We ran PBEsol ΔSCF on r2SCAN+rVV10 geometries on a surface Ru atom (bonded to 6 Al and 4 Ru, and to O and C of the adsorbate; 0.1 Å above the adsorbate-free surface's top heavy atom; one of 2 alike) beside reacted tricarbonyl(2,3-dimethylbutadiene)ruthenium (split into C8H10O2Ru (on Al and Ru) and CO (on Ru)) on clean RuAl(110) (surface coverage 1.00 nm⁻²) (remark: its lab check passed, but had no case like this; other products may be lower) and found that its core-level Ru 3d5/2 binding-energy shift (relative to the substrate's own line) is 0.20 eV.